Calculated properties

rev-vdW-DF2 gives Ga substituted for one Ti atom 0.2 Å below the TiN(100) surface (remark: this method missed its lab check on pure metals) a ΔE for host + GaH3(g) → host with Ga in place of one Ti + 3/2 H2(g) + Ti(s) of 2.36 eV and a segregation energy ΔE_seg referenced to a like site 4.2 Å beneath the surface (negative values favour this site) of -0.63 eV. hybrid DFT (HSE06) predicts that the germanium-germanium pair (GeY–GeY) in bixbyite yttria (charge +1, spin 1/2, on the Y site with 6 O at a mean 2.28 Å and the Y site with 6 O at a mean 2.28 Å, about C1 symmetry, nucleus: O with 3 Y at 2.17 to 2.23 Å, 2.6 Å from the atom with the most spin) (remark: this charge is never the stable one) has a principal component of A(¹⁷O) with the smallest absolute value of -32.8 MHz, a ¹⁷O HFC principal value Aii (second largest in magnitude) of -32.8 MHz, a largest-magnitude principal value of the ¹⁷O hyperfine tensor of -64.0 MHz and a core contribution to the ¹⁷O Fermi contact term of 8.14 MHz. r2SCAN ΔSCF predicts that a Pt atom (bonded to 1 N at 1.96 Å, 7 Pt at 2.71 to 2.83 Å and 1 Hf at 3.50 Å; bonded to the added N; in the electrode's outer plane) at interstitial N (0.9 Å outside the electrode's outer plane) in a stack of Pt(111)/a-HfO2/Pt(111) (remark: atoms' shifts narrowly missed their lab check; one small model of the interface; the stack has a lower, rebuilt form) has a ΔBE of Pt 4f (reference: mean line inside the electrode, defect absent) of 0.52 eV. B3LYP-D4/C-PCM with no outer waters predicts that MoO3(C7H4O3)(H2O)²⁻ (aq) (distorted octahedral, singlet, ligand bound by 1 carboxyl O and 1 phenolic O; ligand, in any protonation state: salicylate) has a bond distance d(O–H) for the H with the most positive atomic charge of 0.970 Å, a ZPVE of 340.9 kJ mol⁻¹ and a co-ordination number of the molybdenum centre of 6. HSE06 ΔSCF on r2SCAN+rVV10 geometries gives a surface Hf atom (bonded to 6 O, and to Cl of the adsorbate; 1.9 Å below the adsorbate-free surface's top heavy atom; one of 2 alike) beside reacted SiCl4 (split into Cl3Si (on Hf and O) and Cl (with no bond to the surface)) on hydroxylated monoclinic HfO2(-111), with 2.3 terminal OH, 2.3 bridging OH and 2.3 H2O per nm² (coverage 0.76 per nm²) (remark: its lab check passed, but had no case like this; other products may be lower; less sure for a transition metal in a compound) an EB(Hf 4f7/2) − EB(substrate Hf 4f7/2) of 0.28 eV. DFT (r2SCAN) gives an extra Mg atom in amorphous Ti38B25N37 (relaxed from the largest voids, mean over sites) (remark: a learned potential made the glass) an atoms-in-molecules (AIM) charge on Mg in its relaxed site of 1.69 e, a Bader volume of Mg at its equilibrium site of 5.0 Å3, a magnetic moment on Mg at its relaxed site of 0 μ_B and an equilibrium distance between Mg and the closest atom of 2.06 Å. DD-PBE0 on r2SCAN geometries gives interstitial Zn in amorphous Zn2SiO4 (Fermi level at the middle of the band gap) (remark: not checked against measurements; a learned potential made the glass) a thermodynamically stable charge state of 2 e. DFT (r2SCAN) predicts that boundary diffusion of S along the Σ5 (001) TGB in face-centered cubic Ir (remark: this method missed its lab check) has an Arrhenius activation energy for diffusion along [310], including any point-defect formation term of 2.20 eV and an Arrhenius activation energy for diffusion along [-130], including any point-defect formation term of 2.20 eV. PBE0-D3(BJ) on r2SCAN+rVV10 geometries predicts that the reaction Si-O + NH3 → Si-NH2 + H-O of one molecule with one Si-O bond in amorphous HfSiO4 (at one 1.59 Å bond picked for a low transition state, with the attacked Si bonded to 4 O, and the leaving O to 1 Si and 1 Hf at an angle of 117° to the bond) (remark: a learned potential made the glass) has a calculated band gap at Γ of the host cell before the molecule is added of 6.72 eV and a calculated Eg(Γ) of the cell in the reactant complex of 6.83 eV. r2SCAN on r2SCAN+rVV10 geometries predicts that the reaction Al-O + HF → Al-F + H-O of one molecule with one Al-O bond in amorphous LaAlO3 (lowest found in a search over such bonds) (remark: the same calculation in r2SCAN+rVV10 missed its lab check on reaction energies; a learned potential made the glass; the search is unsure in glasses with a metal; the attacked bond doesn't fully break) has an energy of the product minus that of the free molecule plus the empty glass of -1.99 eV. ωB97M-V/SMD//B3LYP-D4 with 12 explicit outer waters and a learned potential's vibrations gives the aqueous conversion of [LaCl2(OH)(H2O)4] (pentagonal bipyramidal, singlet) to [LaCl2(OH)(H2O)5] (dodecahedral, singlet) (atom balance closed with H2O(liq)) (remark: not checked against measurements; unsure by about 10 kJ/mol) a standard-state Gibbs free energy change (25 °C) of 7.0 kJ mol⁻¹. RPBE//r2SCAN+rVV10 gives the etch step (*NH)2(*O)SiF + HF(g) → (*NH)2SiF2 + *OH (HF breaking the Si-O back bond, with a neighbouring group of the surface as the proton's relay) on amorphous Si2N2O surface with 1.7 NH2/nm², 3.4 OH/nm² and 3.4 NH/nm² (cleaving the 1.64 Å bond of the Si initially bound to F, O, N and N at 1.59, 1.64, 1.69 and 1.71 Å, respectively, 1.18 nm² slab cell) (remark: not checked against measurements; its edge-sharing tetrahedra may be unusually reactive; one patch of a glass that a learned potential made; one site of one small amorphous model; the surface is metastable, as it has a lower form) a ΔE_rxn from isolated reactants to product of -0.39 eV.